Computed values

Q: What does r2SCAN on r2SCAN+rVV10 geometries give for a surface W atom (bonded to H and 10 W; level with the adsorbate-free surface's top heavy atom; one of 4 alike) beside the adsorbed product of the step SiH3* → SiH2* + H* (earlier: SiH4 dissociates at its bond to H) on clean W(110) surface (surface coverage 0.88 nm⁻²) (remark: the product may have lower forms)?
A: The ground-state QTAIM charge of W is 0.12 e, the Bader charge of W with the core hole (hole charge included) is -0.47 e and the full span of initial-state W 4f7/2 XPS shifts within the set of like atoms (highest − lowest) is 0.12 eV.

Task: estimate the DFT (r2SCAN) result for W migration by the vacancy mechanism in NbSi2 (space group P6222) (on Nb's site, paired with a vacancy of Nb).
Answer: net Bader charge of the W atom in the transition state 0.07 e, m_W at the TS 0 μ_B, relaxation volume ΔV_rel at the transition state 0.7 Å³ and nearest tungsten-silicon distance at the transition state 2.36 Å

Q: What does DFT (r2SCAN) give for W_Si in Pd2Si (space group P-62m) (lowest-energy inequivalent site)?
A: The net Bader charge of tungsten is 1.02 e, the atomic magnetic moment of tungsten is 0 μ_B, the Ω_rel is 7.2 Å³, the minimum W-Pd distance is 2.55 Å and the minimum W-Si distance is 2.65 Å.

Task: estimate the DFT (r2SCAN) result for W diffusion by exchange with a vacancy in TaB2 (space group P6/mmm) (replacing tantalum, with a tantalum-site vacancy as its partner).
Answer: net Bader charge of the W atom in the transition state 0.81 e, m_W at the TS 0 μ_B, relaxation volume ΔV_rel at the transition state 3.3 Å³, nearest tungsten-boron distance at the transition state 2.23 Å and nearest tungsten-tantalum distance at the transition state 2.59 Å

Q: What does r2SCAN on r2SCAN+rVV10 geometries give for a W atom (in C2H5Cl3W; bonded to C and 3 Cl, and to O of the surface) of the adsorbed product of the step O-WCl4* + BEt3 → O-WEtCl3* + BEt2Cl (earlier: WCl5 binds at O-H and loses Cl as HCl) on α-cristobalite SiO2 (101) with silanol number αOH = 4.9 nm⁻² (single silanols) (surface coverage 0.61 nm⁻²) (remark: the product may have lower forms)?
A: The ground-state QTAIM charge of W is 2.29 e, the Bader charge of W with the core hole (hole charge included) is 2.05 e, the local spin magnetic moment on W in the ground state is 0.86 μ_B, the local spin moment ms(W) with the core hole present is 0.77 μ_B and the adsorbate's uptake of Bader electrons in response to core ionisation (overstates the charge transfer) is 0.33.

Q: What does r2SCAN on r2SCAN+rVV10 geometries give for a W atom (bonded to 6 F, and to Al of the surface) of intact adsorbed WF6 on clean Al(111) surface (surface coverage 0.91 nm⁻²) (remark: partly dissociated, with a bond stretched by over 18%; at best metastable, as a reacted form is lower)?
A: The ground-state QTAIM charge of W is 2.12 e, the Bader charge of W with the core hole (hole charge included) is 1.88 e, the local spin magnetic moment on W in the ground state is -0.70 μ_B, the local spin moment ms(W) with the core hole present is -1.63 μ_B and the adsorbate's uptake of Bader electrons in response to core ionisation (overstates the charge transfer) is 1.14.

Q: What does r2SCAN on r2SCAN+rVV10 geometries give for a W atom (in F5W; bonded to 5 F, and to O of the surface) of the adsorbed product of the step O-H* + WF6 → O-WF5* + HF on hydroxylated hexagonal (wurtzite) ZnO(10-10) with terminal OH at 3.0, bridging OH at 3.0 and H2O at 3.0 per nm² (surface coverage 0.75 nm⁻²) (remark: the product may have lower forms; less sure, as electrons probably drifted into a level that the hole pulls down)?
A: The Bader charge of W with the core hole (hole charge included) is 3.16 e and the adsorbate's uptake of Bader electrons in response to core ionisation (overstates the charge transfer) is 0.49.